DFT (PBEsol) gives a (1 0 0)-oriented Tl2FeGeTe4 surface (No. 121) (film 8.2 angstroms in thickness) an electron affinity of 4.5 eV.
HSE06@PBE predicts that a sheet of MoSSe (P-3m1) (3 layers) (remark: doubtful) has an electron affinity of 4.3 eV.
PBE+D3(BJ) gives a 2D sheet of InGaS2 (No. 186) (3L) (remark: doubtful) an electron affinity of 5.2 eV.
DFT (PBE) gives a (0 1 0)-oriented Ge3SSeTe surface (No. 8) (film 8.0 angstroms in thickness) an electron affinity of 4.0 eV.
DFT-LDA gives a (0 0 1)-oriented BaCO3 surface (No. 62) (film 4.4 angstroms in thickness) an electron affinity of 1.1 eV.
DFT-LDA gives a (1 1 0)-oriented β-Y2Si2O7 surface (No. 12) (film 5.4 angstroms in thickness) an electron affinity of 2.6 eV.
r2SCAN meta-GGA gives a (11-20)-oriented Ga4AlN3P2 surface (No. 160) (film 6.8 angstroms in thickness) an electron affinity of 3.8 eV.
PBEsol+D3(BJ) gives a sheet of In3GaTeSe3 (Cm) (2 layers) (remark: doubtful) an electron affinity of 4.7 eV.
rSCAN predicts that a (11-20) film of CdHgS2 (about 8 Å thick, with Te for the outermost S) has an electron affinity of 4.0 eV.
DFT (PBEsol) gives the (100) surface of AgCu2Al3O6 (C2/m) (19.4 Å film) an electron affinity of 5.0 eV.
DFT (PBE) predicts that a (11-20)-oriented SnSi2Ge3 surface (No. 156) (8.1 Å layer with hydrogen surface passivation) has an electron affinity of 3.4 eV.
HSE06@PBE predicts that a 2D sheet of NaNbCl6 (No. 14) (1L nanosheet) has an electron affinity of 4.7 eV.